Relaxed structures from a DFT study of interstitial O at the Sb core of the 90° Shockley partial in GaSb (F-43m)

They can include metastable forms and reference structures, such as a clean host or a free molecule. Learned potentials proposed many of the starting structures, and made any amorphous part.

The defect in the dipole's cell (Ga288OSb288), relaxed in r2SCAN:
577
Lattice="21.2393 -21.3152 0.0118 23.7565 21.3152 -0.032 0 0 17.3492" pbc="T T T"
Sb 22.119 -18.206 0.011
Ga 24.595 -17.309 0.01
Sb 24.488 -14.652 0.007
Ga 19.486 -13.746 0.009
Ga 26.955 -13.72 0.001
Sb 11.883 -11.082 0.012
Sb 19.446 -11.084 0.007
Sb 26.919 -11.078 0
Ga 21.955 -10.204 0.005
Sb 29.426 -7.566 -0.002
Sb 21.985 -7.544 0.008
Ga 24.492 -6.654 0.005
Ga 31.918 -6.708 0.017
Ga 9.304 -6.617 0.014
Ga 16.985 -6.642 -0.001
Sb 31.968 -4.058 0.011
Sb 9.213 -3.954 0.016
Sb 24.611 -3.992 0.007
Ga 4.149 -3.1 0.017
Ga 19.656 -3.106 0.003
Ga 27.121 -3.093 0
Sb 20.011 -0.459 0.004
Ga 1.232 0.451 0.037
Ga 22.525 0.457 -0.01
Sb 22.853 3.104 0
Sb 38.357 3.071 -0.014
Sb 15.516 3.233 0
Ga 25.377 4.011 -0.002
Ga 33.059 3.992 -0.007
Ga 40.852 4.023 -0.02
Ga 17.994 4.053 0.003
Sb 18.066 6.685 0.008
Sb 25.5 6.668 -0.002
Sb 33.086 6.663 -0.016
Ga 35.632 7.541 -0.021
Ga 20.55 7.563 0
Ga 28.022 7.551 -0.001
Sb 13.124 10.18 -0.015
Sb 20.576 10.208 0.005
Sb 28.063 10.214 -0.004
Ga 15.608 11.041 0.027
Ga 23.061 11.109 -0.006
Ga 30.579 11.103 0.008
Sb 23.025 13.764 -0.008
Sb 30.555 13.771 -0.008
Ga 18.054 14.575 -0.012
Ga 25.516 14.658 -0.012
Sb 25.411 17.315 -0.018
Ga 20.404 18.186 -0.017
Sb 3.773 -0.446 0.1
Ga 8.6 0.429 0.076
Sb 15.584 13.679 0.069
Ga 34.466 -3.261 0.166
Ga 14.947 0.674 0.342
Sb 35.011 -0.683 0.618
Ga 12.658 0.661 1.339
Sb 37.618 -0.647 1.912
Sb 13.228 -3.859 2.001
Sb 11.877 3.152 2.022
Sb 30.625 -11.101 2.145
Ga 13.175 -6.546 2.092
Ga 15.858 -3.045 2.142
Sb 31.144 -0.509 2.137
Ga 26.283 0.461 2.105
Ga 42.505 0.473 2.142
Ga 36.937 3.892 2.131
Ga 7.031 4.053 2.119
Ga 14.287 4.145 2.134
Sb 36.893 6.593 2.143
Ga 9.416 7.587 2.096
Ga 24.12 18.197 2.147
Sb 18.384 -18.19 2.174
Ga 20.876 -17.292 2.18
Sb 20.751 -14.64 2.174
Sb 28.189 -14.623 2.152
Ga 15.663 -13.78 2.172
Ga 23.245 -13.755 2.172
Sb 15.655 -11.096 2.166
Sb 23.201 -11.1 2.17
Ga 33.124 -10.289 2.162
Ga 10.623 -10.159 2.188
Ga 18.179 -10.202 2.178
Ga 25.69 -10.204 2.172
Sb 33.108 -7.661 2.171
Sb 25.715 -7.551 2.172
Sb 10.635 -7.462 2.177
Sb 18.214 -7.53 2.186
Ga 20.741 -6.655 2.179
Ga 28.208 -6.673 2.164
Sb 5.457 -3.966 2.193
Sb 20.866 -3.993 2.186
Sb 28.304 -4.015 2.168
Ga 38.013 -3.256 2.169
Ga 30.802 -3.163 2.181
Ga 23.392 -3.091 2.172
Ga 7.964 -3.019 2.229
Sb 16.412 -0.43 2.244
Sb 23.731 -0.443 2.158
Ga 18.903 0.445 2.204
Ga 5.086 0.458 2.249
Sb 4.595 3.1 2.167
Sb 19.148 3.101 2.174
Sb 26.639 3.108 2.153
Sb 34.289 3.126 2.173
Ga 21.643 4 2.171
Ga 29.211 3.971 2.153
Sb 29.298 6.645 2.158
Sb 21.763 6.655 2.168
Sb 14.351 6.755 2.17
Ga 31.844 7.508 2.199
Ga 16.845 7.558 2.176
Ga 24.261 7.562 2.166
Sb 16.854 10.191 2.191
Sb 24.305 10.221 2.165
Sb 31.868 10.204 2.173
Ga 19.33 11.087 2.172
Ga 26.809 11.117 2.163
Sb 19.29 13.734 2.171
Sb 26.788 13.78 2.16
Ga 21.763 14.638 2.161
Ga 29.296 14.686 2.164
Sb 21.651 17.291 2.151
Sb 23.769 20.854 2.158
Ga 35.584 -6.82 2.277
Sb 35.569 -4.183 2.354
Sb 7.676 -0.357 2.414
Ga 33.56 0.587 2.399
Sb 12.669 -0.38 3.87
Ga 12.08 -2.974 4.225
Sb 41.209 -0.46 4.245
Ga 29.901 0.458 4.241
O 34.045 0.494 4.161
Ga 38.624 0.458 4.206
Ga 10.672 4.106 4.221
Sb 10.655 6.734 4.25
Sb 22.127 -18.203 4.346
Ga 24.603 -17.305 4.348
Sb 16.966 -14.651 4.336
Sb 24.479 -14.657 4.341
Ga 19.479 -13.762 4.34
Ga 26.958 -13.771 4.335
Sb 11.882 -11.106 4.349
Sb 19.446 -11.1 4.339
Sb 26.903 -11.126 4.336
Ga 29.384 -10.26 4.321
Ga 14.393 -10.157 4.326
Ga 21.955 -10.216 4.339
Sb 21.989 -7.556 4.339
Sb 29.371 -7.629 4.335
Sb 14.41 -7.463 4.3
Ga 31.869 -6.86 4.341
Ga 24.491 -6.656 4.338
Sb 31.847 -4.243 4.346
Sb 24.611 -3.999 4.334
Ga 4.115 -3.115 4.348
Ga 27.116 -3.103 4.335
Sb 3.757 -0.456 4.348
Sb 27.404 -0.449 4.311
Ga 1.249 0.46 4.324
Sb 15.435 3.098 4.277
Sb 22.869 3.104 4.335
Sb 30.444 3.07 4.35
Sb 38.297 3.102 4.3
Sb 8.205 3.227 4.322
Ga 17.921 3.981 4.335
Ga 25.395 4.007 4.324
Ga 40.827 4.002 4.298
Sb 18.035 6.635 4.342
Sb 25.516 6.671 4.327
Ga 20.523 7.53 4.334
Ga 35.626 7.508 4.327
Ga 13.127 7.597 4.336
Ga 28.04 7.561 4.324
Sb 13.117 10.22 4.343
Sb 20.56 10.182 4.333
Sb 28.089 10.235 4.325
Ga 23.045 11.092 4.333
Ga 30.611 11.148 4.331
Sb 23.011 13.749 4.329
Sb 30.621 13.836 4.324
Ga 18.054 14.596 4.349
Ga 25.501 14.643 4.324
Sb 25.386 17.298 4.316
Ga 20.407 18.206 4.314
Ga 16.957 -6.607 4.352
Ga 9.389 -6.497 4.354
Sb 39.215 -4.071 4.365
Sb 17.046 -3.935 4.363
Sb 9.414 -3.787 4.357
Ga 19.62 -3.085 4.35
Sb 19.988 -0.439 4.425
Ga 15.153 0.427 4.392
Ga 22.536 0.454 4.363
Ga 33.076 3.866 4.42
Sb 33.096 6.577 4.394
Ga 15.617 11.03 4.367
Sb 15.603 13.659 4.409
Ga 34.284 -3.393 4.534
Ga 8.791 0.661 4.688
Sb 33.79 -0.887 5.5
Ga 11.073 0.65 5.692
Sb 31.044 -0.68 6.341
Sb 37.654 -0.508 6.45
Ga 42.491 0.456 6.412
Sb 11.819 3.139 6.369
Ga 9.427 7.57 6.44
Sb 18.354 -18.205 6.504
Ga 20.853 -17.309 6.511
Sb 20.737 -14.653 6.513
Sb 28.187 -14.615 6.52
Ga 23.233 -13.772 6.513
Ga 15.698 -13.749 6.505
Sb 15.671 -11.076 6.49
Sb 23.185 -11.116 6.512
Sb 30.628 -11.108 6.488
Ga 33.115 -10.258 6.524
Ga 10.623 -10.167 6.517
Ga 18.193 -10.199 6.506
Ga 25.674 -10.228 6.503
Sb 25.686 -7.58 6.511
Sb 33.104 -7.631 6.536
Sb 10.634 -7.471 6.519
Sb 18.228 -7.536 6.502
Ga 20.752 -6.659 6.506
Ga 28.177 -6.727 6.509
Ga 13.169 -6.552 6.49
Sb 28.224 -4.088 6.518
Sb 5.429 -4.002 6.505
Sb 20.877 -4.001 6.503
Sb 13.216 -3.861 6.481
Ga 30.702 -3.288 6.506
Ga 37.966 -3.17 6.517
Ga 23.404 -3.1 6.505
Ga 7.924 -3.048 6.504
Sb 23.752 -0.453 6.516
Ga 26.259 0.479 6.495
Sb 4.595 3.114 6.506
Sb 19.124 3.09 6.508
Sb 26.618 3.122 6.502
Ga 14.304 4.001 6.462
Ga 21.635 3.986 6.499
Ga 29.171 4.002 6.493
Ga 37.026 3.976 6.518
Ga 7.042 4.066 6.518
Sb 21.756 6.647 6.502
Sb 36.943 6.648 6.494
Sb 14.329 6.651 6.484
Sb 29.283 6.667 6.501
Ga 16.815 7.521 6.51
Ga 24.259 7.546 6.496
Ga 31.822 7.542 6.525
Sb 16.843 10.163 6.532
Sb 24.301 10.206 6.497
Sb 31.86 10.225 6.507
Ga 19.325 11.055 6.503
Ga 26.806 11.097 6.493
Sb 19.3 13.701 6.5
Sb 26.776 13.759 6.489
Ga 21.763 14.643 6.495
Ga 29.28 14.655 6.486
Sb 21.657 17.301 6.485
Ga 24.128 18.208 6.484
Sb 23.8 20.87 6.459
Ga 35.596 -6.828 6.592
Ga 15.81 -3.006 6.555
Sb 7.336 -0.433 6.609
Ga 18.673 0.449 6.584
Ga 4.857 0.453 6.553
Sb 34.512 3.023 6.61
Sb 35.576 -4.193 6.67
Sb 16.071 -0.347 6.739
Ga 35.28 0.5 7.155
Sb 11.071 -0.412 8.2
Sb 14.444 -7.517 8.636
Ga 11.711 -3.004 8.55
Sb 27.509 -0.454 8.623
Sb 41.399 -0.469 8.625
Ga 38.916 0.429 8.558
Ga 30.075 0.451 8.594
Sb 30.463 3.088 8.64
Ga 10.686 4.084 8.557
Sb 10.647 6.711 8.607
Ga 13.131 7.55 8.649
Sb 22.119 -18.206 8.681
Ga 24.595 -17.309 8.682
Sb 24.488 -14.653 8.68
Sb 16.971 -14.641 8.679
Ga 19.481 -13.752 8.684
Ga 26.955 -13.72 8.676
Sb 11.879 -11.098 8.69
Sb 19.442 -11.089 8.682
Sb 26.92 -11.079 8.675
Ga 14.403 -10.195 8.664
Ga 21.951 -10.208 8.681
Ga 29.412 -10.211 8.657
Sb 29.427 -7.566 8.676
Sb 21.979 -7.548 8.684
Ga 24.485 -6.658 8.682
Ga 31.92 -6.703 8.699
Ga 9.303 -6.618 8.687
Ga 16.982 -6.646 8.674
Sb 39.214 -4.109 8.658
Sb 9.212 -3.955 8.69
Sb 17.104 -3.985 8.669
Sb 24.598 -3.997 8.685
Sb 31.969 -4.05 8.703
Ga 4.148 -3.099 8.687
Ga 19.654 -3.108 8.676
Ga 27.105 -3.099 8.683
Sb 20.009 -0.461 8.677
Ga 8.6 0.429 8.75
Ga 1.233 0.451 8.703
Ga 22.522 0.456 8.66
Sb 8.268 3.107 8.656
Sb 22.853 3.103 8.672
Sb 38.348 3.056 8.671
Sb 15.516 3.232 8.673
Ga 33.073 3.899 8.714
Ga 25.378 4.011 8.671
Ga 40.845 4.015 8.659
Ga 17.994 4.052 8.676
Sb 33.093 6.597 8.684
Sb 18.066 6.685 8.679
Sb 25.499 6.668 8.671
Ga 28.021 7.548 8.672
Ga 35.623 7.52 8.66
Ga 20.549 7.563 8.672
Sb 13.124 10.178 8.66
Sb 20.575 10.209 8.676
Sb 28.062 10.212 8.669
Ga 15.61 11.033 8.703
Ga 23.06 11.109 8.665
Ga 30.58 11.099 8.678
Sb 23.024 13.764 8.662
Sb 30.555 13.769 8.665
Ga 18.059 14.567 8.662
Ga 25.515 14.658 8.659
Sb 25.41 17.315 8.652
Ga 20.408 18.181 8.658
Sb 3.774 -0.445 8.769
Sb 15.59 13.669 8.751
Ga 34.478 -3.268 8.889
Ga 14.948 0.673 9.016
Sb 35.042 -0.705 9.506
Ga 12.659 0.661 10.012
Sb 37.691 -0.671 10.631
Sb 13.228 -3.859 10.675
Sb 11.877 3.152 10.697
Sb 18.392 -18.192 10.847
Sb 20.753 -14.64 10.848
Sb 28.189 -14.624 10.827
Ga 15.656 -13.796 10.849
Ga 23.246 -13.756 10.846
Sb 15.65 -11.107 10.842
Sb 23.201 -11.101 10.844
Sb 30.626 -11.102 10.821
Ga 33.126 -10.293 10.837
Ga 25.69 -10.204 10.847
Sb 33.114 -7.667 10.846
Sb 25.713 -7.553 10.847
Sb 10.634 -7.462 10.85
Ga 28.207 -6.674 10.841
Ga 13.174 -6.547 10.765
Sb 28.299 -4.018 10.845
Ga 15.857 -3.045 10.816
Sb 31.1 -0.499 10.814
Sb 23.71 -0.444 10.838
Ga 26.252 0.464 10.789
Ga 42.529 0.474 10.811
Sb 4.594 3.1 10.84
Sb 19.147 3.101 10.847
Sb 26.63 3.108 10.831
Ga 36.933 3.855 10.832
Ga 21.642 4 10.844
Ga 29.201 3.972 10.834
Ga 7.03 4.053 10.793
Ga 14.287 4.144 10.808
Sb 29.292 6.646 10.835
Sb 36.883 6.567 10.822
Sb 21.762 6.655 10.841
Sb 14.352 6.753 10.844
Ga 9.416 7.586 10.771
Ga 24.259 7.563 10.839
Sb 24.303 10.222 10.838
Sb 31.866 10.203 10.844
Ga 19.332 11.082 10.846
Ga 26.807 11.117 10.835
Sb 19.296 13.728 10.846
Sb 26.787 13.78 10.832
Ga 21.768 14.634 10.835
Ga 29.293 14.689 10.834
Sb 21.658 17.286 10.824
Ga 24.125 18.194 10.819
Sb 23.785 20.853 10.829
Ga 20.881 -17.292 10.852
Ga 10.621 -10.16 10.861
Ga 18.174 -10.208 10.853
Sb 18.209 -7.535 10.861
Ga 20.737 -6.659 10.854
Sb 5.455 -3.964 10.864
Sb 20.858 -3.996 10.862
Ga 38.024 -3.292 10.858
Ga 30.793 -3.156 10.872
Ga 23.383 -3.094 10.85
Ga 7.963 -3.019 10.902
Sb 16.412 -0.431 10.918
Ga 18.904 0.445 10.878
Ga 5.085 0.458 10.921
Sb 34.279 3.017 10.949
Ga 31.838 7.507 10.865
Ga 16.847 7.553 10.85
Sb 16.858 10.184 10.866
Ga 35.592 -6.832 10.959
Sb 35.576 -4.202 11.068
Sb 7.675 -0.356 11.087
Ga 33.535 0.462 11.327
Sb 12.669 -0.379 12.544
Ga 12.079 -2.973 12.898
Sb 41.26 -0.464 12.922
Ga 29.872 0.45 12.933
Ga 38.703 0.46 12.886
Ga 10.672 4.104 12.895
Sb 10.655 6.732 12.924
Sb 22.131 -18.203 13.02
Ga 24.606 -17.304 13.023
Sb 24.482 -14.656 13.015
Sb 16.974 -14.647 13.011
Ga 19.485 -13.758 13.014
Ga 26.96 -13.768 13.01
Sb 11.881 -11.102 13.022
Sb 19.448 -11.098 13.014
Sb 26.906 -11.123 13.01
Ga 29.388 -10.255 12.996
Ga 14.394 -10.156 12.999
Ga 21.957 -10.215 13.013
Sb 21.989 -7.556 13.014
Sb 29.38 -7.623 13.008
Sb 14.41 -7.462 12.974
Ga 31.88 -6.852 13.013
Ga 24.49 -6.656 13.013
Ga 16.956 -6.606 13.027
Ga 9.388 -6.494 13.027
Sb 31.88 -4.235 13.012
Sb 39.235 -4.086 13.049
Sb 24.607 -4 13.01
Sb 17.044 -3.934 13.039
Sb 9.413 -3.785 13.03
Ga 4.116 -3.115 13.023
Ga 19.617 -3.085 13.027
Ga 27.11 -3.104 13.009
Sb 3.76 -0.457 13.024
Sb 27.381 -0.451 12.987
Ga 1.254 0.46 13.001
Ga 22.529 0.456 13.045
Sb 15.436 3.098 12.952
Sb 22.864 3.106 13.011
Sb 30.431 3.068 13.03
Sb 38.328 3.099 12.982
Sb 8.205 3.226 12.997
Ga 17.922 3.98 13.011
Ga 25.388 4.011 13
Ga 40.849 4.009 12.974
Sb 18.036 6.634 13.018
Sb 25.511 6.674 13.002
Ga 20.524 7.529 13.01
Ga 35.628 7.513 13
Ga 13.128 7.595 13.011
Ga 28.034 7.566 12.998
Sb 13.12 10.217 13.017
Sb 20.561 10.181 13.01
Sb 28.086 10.239 12.998
Ga 15.622 11.02 13.043
Ga 23.046 11.091 13.009
Ga 30.605 11.159 12.996
Sb 23.013 13.747 13.005
Sb 30.618 13.844 12.994
Ga 18.063 14.584 13.028
Ga 25.502 14.642 12.999
Sb 25.388 17.298 12.992
Ga 20.422 18.197 12.991
Sb 19.983 -0.439 13.103
Ga 15.153 0.427 13.066
Ga 33.052 3.91 13.122
Sb 33.088 6.605 13.067
Sb 15.612 13.646 13.086
Ga 34.29 -3.294 13.219
Ga 8.789 0.66 13.363
Sb 33.792 -0.7 13.752
Ga 11.072 0.649 14.366
Sb 31.147 -0.665 14.958
Sb 11.818 3.138 15.044
Sb 37.687 -0.498 15.09
Ga 42.509 0.46 15.098
Ga 14.303 4.001 15.137
Ga 9.428 7.571 15.114
Sb 23.811 20.869 15.14
Sb 18.366 -18.202 15.181
Ga 20.863 -17.306 15.187
Sb 20.742 -14.649 15.188
Sb 28.188 -14.614 15.194
Ga 23.238 -13.767 15.187
Ga 15.709 -13.737 15.178
Sb 15.677 -11.067 15.164
Sb 23.19 -11.111 15.186
Sb 30.631 -11.107 15.162
Ga 33.117 -10.257 15.197
Ga 10.623 -10.158 15.188
Ga 18.198 -10.193 15.18
Ga 25.68 -10.22 15.177
Sb 25.696 -7.571 15.183
Sb 33.111 -7.631 15.207
Sb 10.634 -7.464 15.192
Sb 18.231 -7.532 15.176
Ga 20.755 -6.655 15.181
Ga 28.189 -6.711 15.178
Ga 13.17 -6.549 15.164
Sb 28.25 -4.067 15.183
Sb 5.429 -4.001 15.182
Sb 20.879 -3.998 15.178
Sb 13.216 -3.859 15.155
Ga 30.737 -3.267 15.157
Ga 37.968 -3.166 15.181
Ga 23.405 -3.098 15.182
Ga 7.924 -3.048 15.179
Ga 15.809 -3.004 15.231
Sb 23.753 -0.45 15.196
Ga 4.856 0.453 15.232
Ga 26.261 0.48 15.178
Sb 4.595 3.114 15.183
Sb 19.123 3.09 15.185
Sb 26.613 3.124 15.177
Ga 21.633 3.988 15.176
Ga 29.162 4.007 15.169
Ga 37.046 3.998 15.183
Ga 7.042 4.066 15.193
Sb 21.756 6.648 15.179
Sb 14.329 6.65 15.159
Sb 29.277 6.674 15.174
Sb 36.954 6.666 15.165
Ga 16.816 7.519 15.187
Ga 24.258 7.548 15.173
Ga 31.804 7.581 15.185
Sb 16.844 10.16 15.211
Sb 24.301 10.207 15.174
Sb 31.853 10.252 15.173
Ga 19.327 11.052 15.181
Ga 26.805 11.099 15.169
Sb 19.304 13.697 15.182
Sb 26.776 13.76 15.166
Ga 21.766 14.641 15.173
Ga 29.28 14.656 15.162
Sb 21.663 17.3 15.166
Ga 24.133 18.207 15.163
Ga 35.599 -6.813 15.253
Sb 35.577 -4.183 15.316
Sb 7.335 -0.433 15.286
Ga 18.671 0.45 15.262
Sb 34.525 3.075 15.276
Sb 16.069 -0.345 15.415
Ga 35.262 0.501 15.579
Sb 11.072 -0.411 16.876
Ga 11.711 -3.003 17.226
Ga 38.905 0.44 17.223
Ga 10.686 4.085 17.232
Ga 14.408 -10.185 17.337
Ga 29.411 -10.211 17.33
Sb 14.447 -7.509 17.31
Sb 39.208 -4.099 17.329
Sb 17.105 -3.982 17.344
Sb 27.554 -0.452 17.28
Sb 41.388 -0.464 17.298
Ga 30.141 0.448 17.251
Sb 8.268 3.107 17.331
Sb 30.476 3.099 17.302
Sb 10.647 6.711 17.282
Ga 13.131 7.552 17.324
Sb 16.977 -14.632 17.353
